At the r2SCAN level, an unsupported 0.99-nm-thick nanosheet with (110) faces, made of CuAl2 in I4/mcm (ordered fluorine adsorption at 4.9 atoms/nm² on the upper face of a slab of 9 atomic planes, each side ending in Al initially 1.35 Å from the Al plane beneath) shows a height of F above the film's highest atom of 1.10 Å and a shortest distance from adsorbed F to Al of 1.85 Å. According to r2SCAN, an unsupported 0.67-nm-thick nanosheet with (111) faces, made of Ir in Fm-3m (3 layers of atoms, upper face decorated with ordered fluorine adatoms at an areal density of 7.8 nm⁻²) has a height of F above the film's highest atom of 1.93 Å and a shortest distance from adsorbed F to Ir of 1.93 Å.